DFT results

Crystal	Case	Method	Remark	Result
interface between calcium(001) and rhenium diboride-structured rhenium diboride (11−20)	-	r2SCAN+rVV10	-	work of separation 2.85 J/m²; work of adhesion (at most twice the metal's surface energy) 1.10 J/m²; contact angle 0 degrees; spacing 2.13 Å
tin replacing silicon at the interface between NiSi(001) and Si(001)	0.56 × 10¹⁴ atoms per square centimeter	DFT-r2SCAN	an idealized interface; this method failed its lab check	shift of the electron barrier (doped less clean) -0.01 eV